With r2SCAN on HSE06 geometries, we obtain for Ga on Si's site next to Ga on Si's site in diamond cubic Si (space group Fd-3m) (charge -1, spin 1/2, about D3d symmetry, nucleus: Si with 4 Si at 2.35 to 2.36 Å, 7.61 Å from the atom with the most spin, mean of 6 alike) (remark: the isotropic part lacks core polarization) a ²⁹Si isotropic hyperfine coupling constant of -3.75 MHz and an anisotropic ²⁹Si hyperfine constant b (A∥ = a + 2b) of -1.04 MHz.